Cu6Sn in #166 / MACE-MPA-0 (machine-learned potential) (remark: without LO-TO splitting) / highest optical phonon frequency at Γ: 203 cm^-1
CdIrF6 in R-3 / PBEsol (remark: without LO-TO splitting) / highest optical phonon frequency at Γ: 613 cm^-1